{"formula": "orthorhombic SiS2", "sg": "Ibam", "xc": "r2SCAN+rVV10", "mass per unit volume [g/cm³]": 2.10, "E_compound − E_competing phases [meV/atom]": 7, "cohesive energy of the solid [eV per atom]": 4.40, "lab value": "density 2.02 g/cm³ (orthorhombic), cohesive energy 4.21 eV per atom (heats of formation)"}
{"formula": "YB3O6", "sg": "Cccm", "xc": "r2SCAN+rVV10", "mass per unit volume [g/cm³]": 3.72, "E_compound − E_competing phases [meV/atom]": 106, "cohesive energy of the solid [eV per atom]": 6.95}
{"formula": "rhombohedral Sc2TeS2", "sg": "R-3m", "xc": "r2SCAN meta-GGA", "mass per unit volume [g/cm³]": 3.68, "E_compound − E_competing phases [meV/atom]": 105, "cohesive energy of the solid [eV per atom]": 5.09}
{"formula": "hexagonal BaLa4Al3Si7", "sg": "P-6m2", "xc": "DFT (PBEsol)", "mass per unit volume [g/cm³]": 4.78, "E_compound − E_competing phases [meV/atom]": 32, "total DOS at the Fermi energy [per eV per atom]": 0.51}
{"formula": "orthorhombic Ba3CaMgSi2N6", "sg": "Fdd2", "xc": "r2SCAN meta-GGA", "mass per unit volume [g/cm³]": 4.73, "E_compound − E_competing phases [meV/atom]": 25, "cohesive energy of the solid [eV per atom]": 4.87}
{"formula": "monoclinic Pr6Dy9H4O15F11", "sg": "Cm", "xc": "r2SCAN meta-GGA", "mass per unit volume [g/cm³]": 7.38, "E_compound − E_competing phases [meV/atom]": 23}
{"formula": "monoclinic Bi7Cu8P16TeSe48", "sg": "C2", "xc": "r2SCAN+D4", "mass per unit volume [g/cm³]": 5.26, "E_compound − E_competing phases [meV/atom]": 21}
{"formula": "trigonal SrMg2P2", "sg": "P-3m1", "xc": "r2SCAN meta-GGA", "mass per unit volume [g/cm³]": 2.84, "E_compound − E_competing phases [meV/atom]": -126, "cohesive energy of the solid [eV per atom]": 3.55}
{"formula": "cubic BaNbF7", "sg": "Pa-3", "xc": "r2SCAN meta-GGA", "mass per unit volume [g/cm³]": 4.97, "E_compound − E_competing phases [meV/atom]": -132, "cohesive energy of the solid [eV per atom]": 5.35}
{"formula": "K2NiF4-type Ba2ZrO4", "xc": "r2SCAN meta-GGA", "mass per unit volume [g/cm³]": 6.02, "E_compound − E_competing phases [meV/atom]": -9, "cohesive energy of the solid [eV per atom]": 6.40}
{"formula": "ThCr2Si2-type BaRu2As2", "xc": "r2SCAN meta-GGA", "mass per unit volume [g/cm³]": 7.57, "E_compound − E_competing phases [meV/atom]": -157, "cohesive energy of the solid [eV per atom]": 4.89, "total DOS at the Fermi energy [per eV per atom]": 0.34}
{"formula": "rhombohedral AuIn26As26I", "sg": "R3m", "xc": "HSEsol", "mass per unit volume [g/cm³]": 5.78, "E_compound − E_competing phases [meV/atom]": 26}
{"formula": "tetragonal CdZn15Ge15Sb32Po", "sg": "P-4", "xc": "HSEsol", "mass per unit volume [g/cm³]": 5.73, "E_compound − E_competing phases [meV/atom]": 50}
{"formula": "trigonal Ti5Pt2AuC4", "sg": "P-3m1", "xc": "r2SCAN meta-GGA", "mass per unit volume [g/cm³]": 9.86, "E_compound − E_competing phases [meV/atom]": 61, "cohesive energy of the solid [eV per atom]": 6.56, "total DOS at the Fermi energy [per eV per atom]": 0.25}
{"formula": "tetragonal Sr2ThIr8PbGe6Si2", "sg": "P4/mmm", "xc": "r2SCAN meta-GGA", "mass per unit volume [g/cm³]": 11.91, "E_compound − E_competing phases [meV/atom]": 61, "cohesive energy of the solid [eV per atom]": 5.77, "total DOS at the Fermi energy [per eV per atom]": 0.32}
{"formula": "Ta3SiP3", "sg": "Imm2", "case": "no spin", "xc": "r2SCAN meta-GGA", "mass per unit volume [g/cm³]": 9.66, "cohesive energy of the solid [eV per atom]": 6.03, "total DOS at the Fermi energy [per eV per atom]": 0.599}
{"formula": "ζ-V2O5", "sg": "C2/m", "xc": "r2SCAN+rVV10", "mass per unit volume [g/cm³]": 3.54, "E_compound − E_competing phases [meV/atom]": 32, "cohesive energy of the solid [eV per atom]": 5.92, "lab value": "V2O5 (Pmmn): density 3.357 g/cm³; V2O5 (orthorhombic, Pmmn): cohesive energy 3802 kJ/mol (atomization energy at 0 K)"}
{"formula": "tetragonal Zr4Si4As2SeS", "sg": "P4/nmm", "xc": "r2SCAN meta-GGA", "mass per unit volume [g/cm³]": 5.68, "E_compound − E_competing phases [meV/atom]": 26, "cohesive energy of the solid [eV per atom]": 5.45, "total DOS at the Fermi energy [per eV per atom]": 0.22}
{"formula": "orthorhombic HgBeF4", "sg": "Pmn21", "xc": "r2SCAN meta-GGA", "mass per unit volume [g/cm³]": 6.42, "E_compound − E_competing phases [meV/atom]": 26, "cohesive energy of the solid [eV per atom]": 3.83}
{"formula": "triclinic NaWO3", "sg": "P-1", "xc": "r2SCAN meta-GGA", "mass per unit volume [g/cm³]": 7.25, "E_compound − E_competing phases [meV/atom]": 37, "cohesive energy of the solid [eV per atom]": 5.77, "total DOS at the Fermi energy [per eV per atom]": 0.15}
{"formula": "CoCu4Ge", "sg": "P21/m", "xc": "r2SCAN meta-GGA", "mass per unit volume [g/cm³]": 9.05, "E_compound − E_competing phases [meV/atom]": 94, "cohesive energy of the solid [eV per atom]": 3.97, "total DOS at the Fermi energy [per eV per atom]": 0.40}
{"formula": "InAlSe3", "sg": "Cc", "xc": "r2SCAN meta-GGA", "mass per unit volume [g/cm³]": 4.59, "E_compound − E_competing phases [meV/atom]": 16, "cohesive energy of the solid [eV per atom]": 3.56}
{"formula": "monoclinic CoOsO4", "sg": "C2/m", "xc": "r2SCAN meta-GGA", "mass per unit volume [g/cm³]": 9.13, "cohesive energy of the solid [eV per atom]": 5.22}
{"formula": "trigonal AgTiIO6", "sg": "P312", "xc": "r2SCAN meta-GGA", "mass per unit volume [g/cm³]": 5.31, "E_compound − E_competing phases [meV/atom]": 54, "cohesive energy of the solid [eV per atom]": 4.11}
{"formula": "rhombohedral Ti4Ag4C3", "sg": "R-3m", "xc": "r2SCAN meta-GGA", "mass per unit volume [g/cm³]": 7.24, "E_compound − E_competing phases [meV/atom]": 32, "cohesive energy of the solid [eV per atom]": 5.39, "total DOS at the Fermi energy [per eV per atom]": 0.31}
{"formula": "rhombohedral Al7Ge2P7", "sg": "R3m", "xc": "r2SCAN+rVV10", "mass per unit volume [g/cm³]": 2.75, "E_compound − E_competing phases [meV/atom]": 87, "cohesive energy of the solid [eV per atom]": 4.25}
{"formula": "triclinic Ti5N4", "sg": "P-1", "xc": "r2SCAN meta-GGA", "mass per unit volume [g/cm³]": 5.19, "E_compound − E_competing phases [meV/atom]": 1, "cohesive energy of the solid [eV per atom]": 6.55, "total DOS at the Fermi energy [per eV per atom]": 0.43}
{"formula": "monoclinic ZrMoO5", "sg": "C2/c", "xc": "r2SCAN meta-GGA", "mass per unit volume [g/cm³]": 3.84, "E_compound − E_competing phases [meV/atom]": 88, "cohesive energy of the solid [eV per atom]": 6.35}
{"formula": "orthorhombic BiGaO4", "sg": "Cmmm", "xc": "r2SCAN meta-GGA", "mass per unit volume [g/cm³]": 8.07, "E_compound − E_competing phases [meV/atom]": 80, "cohesive energy of the solid [eV per atom]": 4.10}
{"formula": "orthorhombic Cd2ZnS3", "sg": "Cmc21", "xc": "r2SCAN+rVV10", "mass per unit volume [g/cm³]": 4.66, "E_compound − E_competing phases [meV/atom]": 3, "cohesive energy of the solid [eV per atom]": 3.09}
{"formula": "monoclinic Na2Ca3H2(PO4)2", "sg": "P21/c", "xc": "r2SCAN meta-GGA", "mass per unit volume [g/cm³]": 2.46, "E_compound − E_competing phases [meV/atom]": 65, "cohesive energy of the solid [eV per atom]": 4.93}
{"formula": "cubic Bi13O20", "sg": "P23", "xc": "r2SCAN meta-GGA", "mass per unit volume [g/cm³]": 9.17, "E_compound − E_competing phases [meV/atom]": 24, "cohesive energy of the solid [eV per atom]": 3.87}